| Crystal | System | Method | Remark | Result |
|---|---|---|---|---|
| bare W(110) | surface W atom (bonded to 10 W, and to N, C and Mo of the adsorbate; 0.1 Å above the adsorbate-free surface's top heavy atom) beside reacted Mo(NMe2)4 (split into C8H22MoN4 (on W) and 2 × H (on W)), coverage 0.88 per nm² | r2SCAN on r2SCAN+rVV10 geometries | other products may be lower | ground-state partial charge on W from Bader analysis 0.35 e; Q_Bader of W (final state, incl. core-hole charge) -0.24 e |
| W(110)/a-HfO2/W(110) MIM structure with 6.2 added oxygen atoms per nm² | W atom (bonded to 3 O at 2.09 to 2.23 Å and 4 W at 2.74 to 3.27 Å; in the electrode's outer plane) in a stack | r2SCAN | one small model of the interface; the stack has a lower, rebuilt form | Bader partial charge q of tungsten (ground state) 0.74 e |